[r2SCAN molecular dynamics] NH2- and NH-terminated a-Si3N4 (rearranged structure), one impact of a neutral 25 eV He atom, perpendicular impact, aimed 1.12 Å laterally from a N atom lying 4.2 Å beneath the top and 0.41 Å from a Si atom 5.2 Å beneath the top, 0 K slab (remark: not checked against measurements; the pseudopotentials make the closest collision's repulsion too low; one trajectory, not a mean; a learned potential made the glass): He kinetic energy after reflection = 13.65 eV, final-to-initial energy ratio of scattered He = 54.6 %, outgoing angle of the reflected helium atom with respect to the surface normal = 42 degrees, lab-frame scattering angle of reflected He w.r.t. its incident direction = 138 degrees